First-principles data

r²SCAN run on CrGa4 (space group R-3m), Ti substituting for Cr, 1 in 5 finished: substitution energy = 0.79 eV
r²SCAN-L run on tetragonal YAgIn₅ (space group P4/mmm), Ag-site Cd, 1 in 4 (remark: doubtful: it includes the strain energy of another functional's geometry) finished: substitution energy = 0.44 eV
PET-OMat-S (machine-learned potential) run on hexagonal Ti₃IrPdIn₃ (space group P6̄), Ti-site Zr, 1 in 9 finished: substitution energy = -0.21 eV
LDA run on rhombohedral Cs₄SSe (space group R3̄m), S-site Te, 1 in 4 (remark: doubtful: it includes the strain energy of another functional's geometry) finished: substitution energy = 0.26 eV
r²SCAN run on orthorhombic Y₂Ni₄ZnAs₃ (space group C222), Ni-site Cu (site 2 of 3), 1 in 12 finished: substitution energy = 0.36 eV
r²SCAN run on lanthanum zirconate pyrochlore, O-site C (next to 4 La), 1 in 28 finished: substitution energy = 9.95 eV
SevenNet-l3i5 (machine-learned potential) run on cubic HfIr₂Zn (space group Fm3̄m), Zn-site Al, 1 in 8 finished: substitution energy = -0.93 eV
PBEsol run on monoclinic YbCuAl₂ (space group C2/m), Yb-site Hf (20-fold site), 1 in 9 finished: substitution energy = 0.90 eV
PBEsol run on W2MoS4Se2 (space group P-6m2), Cr substituting for Mo, 1 in 4 (remark: doubtful: it includes the strain energy of another functional's geometry) finished: substitution energy = 0.63 eV
PBEsol run on Sn4GeS4Se (space group Cm), Al substituting for Sn (site 1 of 4), 1 in 12 finished: substitution energy = -0.17 eV
PET-OMat-S (machine-learned potential) run on monoclinic Sc₅Ga₃ (space group C2/m), Ga-site Al (site 2 of 2), 1 in 12 finished: substitution energy = 0.55 eV
HSE06 run on monoclinic Ta₂SnO₆ (space group C2/c), Ta-site Sc, 1 in 8 (remark: doubtful: it includes the strain energy of another functional's geometry) finished: substitution energy = 0.95 eV
r²SCAN run on magnesium aluminate spinel (space group Fd3̄m), Mg-site Sn, 1 in 8 (remark: doubtful: two programs disagree under PBEsol) finished: substitution energy = 6.77 eV
optB86b-vdW run on hexagonal HfTaNi₆ (space group P6̄m2), Ni-site Pt (site 1 of 2), 1 in 18 (remark: doubtful: it includes the strain energy of another functional's geometry) finished: substitution energy = -0.64 eV
MACE-MPA-0 (machine-learned potential) run on Cd3Hg5Te8 (space group Cm), Bi substituting for Te (site 6 of 8), 1 in 16 finished: substitution energy = 1.08 eV
HSE06 run on cubic Cr₃Ir (space group Pm3̄n), Cr-site Ru, 1 in 24 finished: substitution energy = -1.31 eV
PET-MAD-S 1.6 (machine-learned potential) run on tetragonal La₂PdAu₃Ge₄ (space group P4mm), Au-site Ag (5-fold site), 1 in 12 finished: substitution energy = 0.67 eV
PBEsol run on monoclinic Y₅Se₅S₂ (space group C2/m), S-site Te, 1 in 6 finished: substitution energy = 1.62 eV
rVV10 run on ZrNbSn2S8 (space group Pm), In substituting for Sn (site 2 of 2), 1 in 8 finished: substitution energy = -0.09 eV
r²SCAN run on calcium metagermanate perovskite (space group Pnma), Ca-site Sc, 1 in 8 finished: substitution energy = 0.39 eV
r²SCAN run on chalcopyrite AgGaSe2 (space group I-42d), Sn substituting for Ga, 1 in 8 finished: substitution energy = 1.55 eV
OFR2 run on orthorhombic Mg₄NiZn (space group Fmmm), Zn-site Au, 1 in 4 (remark: doubtful: it includes the strain energy of another functional's geometry) finished: substitution energy = -1.16 eV
PBEsol run on Ca2IrNi4Sb3 (space group C222), As substituting for Sb (4-fold site), 1 in 9 finished: substitution energy = -0.13 eV
OFR2 run on monoclinic Pt₆Ge₃Si (space group C2/m), Pt-site Pd (next to 3 Ge, 5 Pt and 2 Si), 1 in 18 (remark: doubtful: it includes the strain energy of another functional's geometry) finished: substitution energy = -0.11 eV
MACE-MPA-0 (machine-learned potential) run on rhombohedral Y₅C (space group R3̄m), C-site N, 1 in 4 finished: substitution energy = -2.63 eV
r²SCAN+D4 run on monoclinic Cd₃Hg₄ZnS₈ (space group Pm), Cd-site Ga (site 3 of 3), 1 in 6 finished: substitution energy = 0.88 eV
HSE06 run on tistarite (titanium(III) oxide), Ti-site Ge, 1 in 16 finished: substitution energy = 5.59 eV
PBEsol run on tetragonal TaRh₄Al₅ (space group P4/mmm), Al-site Co (site 1 of 3), 1 in 20 finished: substitution energy = 2.52 eV
PET-OMat-S (machine-learned potential) run on trigonal Ni₂AgTe₃ (space group P3̄m1), Te-site S, 1 in 18 finished: substitution energy = -0.27 eV
r²SCAN+SOC run on YNi2Zn3 (space group P6/mmm), Hf substituting for Y, 1 in 6 finished: substitution energy = 0.66 eV
HSE06 run on tetragonal PdCuAl₂ (space group P4/mmm), Cu-site Co, 1 in 8 (remark: doubtful: it includes the strain energy of another functional's geometry) finished: substitution energy = 0.11 eV
HSE06 run on monoclinic Hg₃Zn₂Te₅ (space group Cm), Te-site Se (site 4 of 5), 1 in 15 finished: substitution energy = -0.08 eV